Calculated properties

Calculations on Au on Si's site next to B on Si's site in diamond cubic Si (Fd-3m) (charge 0, spin 1, about C1 symmetry, nucleus: Si with 4 Si at 2.35 to 2.39 Å, 3.6 Å from the atom with the most spin) with PBEsol on HSE06 geometries (remark: the ground state is unsure) yield a local spin population from Voronoi analysis of 0.043 electrons.